HSE06 hybrid DFT run on hexagonal AcCl3 (P63/m), Sr incorporated on the Ac sublattice (SrAc) (remark: further charges may be stable) finished: (+1/-1) level relative to the valence band maximum = 0.68 eV, (+1/-1) level's depth below the conduction band minimum = 5.69 eV
r2SCAN meta-GGA run on rhombohedral MgHfO3 (0001) (R-3), top layer Mg, then 3 O finished: Mg surface-atom displacement along the outward normal, referenced to the slab center = -0.59 Å
r2SCAN meta-GGA run on SrBeF4 (P21/c), (010) surface, ending in SrF over F finished: energy of filled surface states above the top of the valence band = 0.32 eV, direction-averaged surface stress (tensile positive) = 1.1 N/m
r²SCAN+rVV10 run on orthorhombic ordered CdTe0.75S0.25 (100) (Pmn21), top layer Cd, then 2 Te, from the bulk band edges finished: electron affinity = 4.4 eV
PBE0 run on rutile SnO2, vacancy–Ta defect pair (VSn–TaSn) (remark: Ta_Sn–v_Sn can rearrange into a lower defect; v_Sn can rearrange into a lower defect) finished: binding energy of the complex (positive means attraction) for (Ta_Sn-V_Sn)′′ from Ta_Sn^{•} + V_Sn′′′ = 2.75 eV
r²SCAN with HSE06 band edges run on ZnO (P63mc), N on O's site, site 2b at 1/3 2/3 0.96 (remark: further charges may be stable) finished: emission bandwidth at 300 K for hole capture by a center of charge -1 = 0.39 eV
r2SCAN meta-GGA run on anti-K2NiF4-type Ca4P2O (001), top layer Ca, then P finished: energy of filled surface states above the top of the valence band = 0.12 eV, direction-averaged surface stress (tensile positive) = 1.2 N/m
r²SCAN with HSE06 band edges run on rutile TiO2, Nb incorporated on the Ti sublattice (NbTi) (remark: further charges may be stable) finished: number of unpaired electrons (q = +1) = 0.00, number of unpaired electrons (q = 0) = 1
r2SCAN meta-GGA run on hexagonal V2GaC (P63/mmc), dilute O incorporated on the C sublattice (O_C) (remark: with a chemical potential of -1.49 eV for the replaced atom) finished: enthalpy of dissolution of the solute from its elemental form = -3.33 eV
r²SCAN with HSE06 band edges run on Aurivillius-phase SrBi2Nb2O9 (Cmc21), Nb vacancy (VNb) finished: (+1/0) level relative to the valence band maximum = 0.86 eV, (+1/0) level's depth below the conduction band minimum = 2.77 eV, (0/-1) level relative to the valence band maximum = 1.43 eV, (0/-1) level's depth below the conduction band minimum = 2.21 eV, (-1/-2) level relative to the valence band maximum = 1.68 eV, (-1/-2) level's depth below the conduction band minimum = 1.96 eV
r2SCAN meta-GGA run on Zr6O11 (Pmm2), (011) surface, ending in O over 2 Zr and, on the other side, ending in O over O, 2 Zr, O, O, O, O, 2 Zr, O, O, O and O finished: mean E_surf = 1.37 J m-2, isotropic part of the mean tensile surface stress = 3.4 N/m
r²SCAN+rVV10 run on monoclinic BiTeSe (20-1) (C2/m), top layer Se, then Te finished: surface formation energy = 0.2 J m-2